Task: estimate the hybrid DFT (HSE06) result for NaLi2MoF6 (R-3) (+3% uniaxial strain along [0001]).
Answer: max. atomic spin moment m_s 2.016 Bohr magnetons, E_strained − E_unstrained 2.691 meV per atom and uniaxial tensile stress (negative in compression) 2.418 GPa

Q: What does r²SCAN+SOC give for GdPdSb (F4̄3m, #216)?
A: The max. atomic spin moment m_s is 6.805 Bohr magnetons and the magnitude of the largest atomic orbital magnetic moment is 0.007 Bohr magnetons.

Q: What does HSE06+D3(BJ) give for Br₆Cu₂Mo (R3̄, #148) (+2.4% (0001) biaxial strain)?
A: The max. atomic spin moment m_s is 1.676 Bohr magnetons, the E_strained − E_unstrained is 6.058 meV per atom and the direction-averaged in-plane stress σ_ip (positive for tension) is 1.526 GPa.

Q: What does PBEsol+SOC give for MnSnTe₄Tl₂ (I4̄2m, #121)?
A: The max. atomic spin moment m_s is 4.172 Bohr magnetons and the magnitude of the largest atomic orbital magnetic moment is 0.037 Bohr magnetons.

Q: What does MS-PBEl give for Fe₂S₄Sr (I4/m, #87)?
A: The max. atomic spin moment m_s is 3.360 Bohr magnetons.

Q: What does LAK give for Ba3CoN2O (P4/mmm)?
A: The max. atomic spin moment m_s is 2.312 Bohr magnetons.

Task: estimate the DFT (r2SCAN) result for α-BiFeO₃ (ε_[0001] = -0.5%, uniaxial).
Answer: max. atomic spin moment m_s 3.880 Bohr magnetons
Measurements on unstrained BiFeO3 (R3c) find an ordered moment of 3.75 μB (for Fe).

Task: estimate the HSE12 result for CrCuSe₂ (R3m, #160) (at 5 GPa).
Answer: max. atomic spin moment m_s 3.099 Bohr magnetons

Task: estimate the hybrid DFT (HSE06) result for Cl₄MoOTl (C2, #5) (+0.75% (100) biaxial strain).
Answer: max. atomic spin moment m_s 0.862 Bohr magnetons

Task: estimate the HISS result for Pt₂S₃Se₃V (P3m1, #156).
Answer: max. atomic spin moment m_s 1.972 Bohr magnetons

Task: estimate the HLE16 result for Ca₂O₃V (Immm, #71).
Answer: max. atomic spin moment m_s 2.876 Bohr magnetons

Task: estimate the PBEsol+SOC result for CuF₆Ge (P1̄, #2).
Answer: max. atomic spin moment m_s 0.737 Bohr magnetons and magnitude of the largest atomic orbital magnetic moment 0.094 Bohr magnetons